| formula | symmetry | theory | largest long-lived d-shell local moment in the paramagnetic state [Bohr magnetons] | max. instantaneous d moment [Bohr magnetons] |
|---|---|---|---|---|
| Mn$_{4}$Pt$_{4}$BiSb$_{3}$ | P$\bar{4}$3m, cubic | PBEsol+DMFT | 3.934 | 4.030 |